According to DFT-r2SCAN, trigonal H4 Lu2 O2 Sr1 [P-3m1] has a mass density of 6.82 g cm⁻³, a ΔE vs. competing phases of 68 meV atom⁻¹ and an atomization energy per atom of 4.63 eV/atom.
According to DFT-r2SCAN, hexagonal B6 Nb1 Ti2 [P6/mmm] has a modulus of rigidity of 252 GPa and an elastic modulus of 577 GPa.
At the DFT-HSE06 level, rhombohedral Cd5 S1 Te4 [R3m] shows a calculated E_gap of 1.17 eV.
According to r2SCANh, orthorhombic Cu1 O8 Ta3 [Ibam] (remark: without LO-TO splitting) has a highest Γ-point phonon frequency of 873 1/cm.
According to DFT-r2SCAN, Li2Zn3GeP4 [I-42m] has a bulk modulus of 73 GPa.
At the r2SCAN+rVV10 level, tetragonal Hg1 I2 Te2 Zn2 [P-4m2] shows a volume per atom of 33.5 A^3/atom.
According to Boltzmann equation in r2SCAN, GaAlN2 [P3m1] (temperature: 300) has a r2SCAN direction-averaged lattice thermal conductivity κL at 300 K of 188.9 W/m·K, a lattice thermal conductivity along the least conductive direction at 300 K (BTE, r2SCAN) of 135.87 W/m·K, a ratio of largest to smallest principal lattice thermal conductivity at 300 K from the phonon Boltzmann equation at the r²SCAN level of 1.59, a r2SCAN BTE mode-averaged phonon linewidth normalized by frequency at 300 K of 0.31 % and a wave-like tunneling fraction of the lattice thermal conductivity at 300 K from the Boltzmann transport equation with r2SCAN of 0.03 %.
According to DFT-r2SCAN, cubic Ba2 Ir1 Mg1 O6 [Fm-3m] has a modulus of rigidity of 80 GPa and an elastic modulus of 201 GPa.